* clean Ru(0001) vs. amorphous SiO2 with 4.1 OH/nm², initial uptake of tricarbonyl(trimethylenemethane)ruthenium after the inhibitor 3-hexyne (100 Pa; a full layer wherever it stays), precursor supplied at 10 Pa: transition-state theory on r2SCAN+rVV10 (no better than guessing on published processes) (remark: this method missed its lab check on sticking probabilities; first steps on ideal surfaces, not a film's selectivity; one patch of a glass that a learned potential made; the limits are for a further step that takes 1 s or no time; the reference surface relaxed to a lower form; the slab has a lower form; this approach missed its lab check on selectivity; uptake on Ru(0001) is rough) lower limit of log10 of the uptake-rate ratio Ru(0001)/SiO2 at 250 °C -11.5, lower limit of log10 of the uptake-rate ratio Ru(0001)/SiO2 at 350 °C -9.6, log10(uptake rate on Ru(0001) / uptake rate on SiO2) at 250 °C, upper limit -10.0, log10(uptake rate on Ru(0001) / uptake rate on SiO2) at 350 °C, upper limit -6.3